Computed values

Crystal & System & Theory & Remark & Result \\
\hline
amorphous SiO2 with a surface Si-CH3 density of 4.1 nm⁻² & etch step (*O)2Si(CH3)2 + HF(g) + H2O(g) → (*O)SiF(CH3)2 + *OH + H2O(g) (HF breaking the Si-O back bond, with H2O as the proton's relay), Si site, starting coordination 2 O (1.64, 1.65 Å) + 2 C (1.84, 1.85 Å), rupture of the 1.65 Å bond, lateral cell area 1.45 nm² & r2SCAN+rVV10 & not checked against measurements; may include the release of crowding strain; one patch of a glass that a learned potential made; one site of one small amorphous model & reaction energy (from the separated reactants to the separated products) -0.70 eV; reaction energy (from the separated reactants to the adsorbed products, before desorption) -0.95 eV \\
reaction CH3C(CH2)C(CH3)CH2O* → dmbd* + O* on Ru(10-15) & dmbd: 2,3-dimethylbutadiene & rev-vdW-DF2 & not checked against measurements & reaction energy (each species adsorbed separately) -1.27 eV \\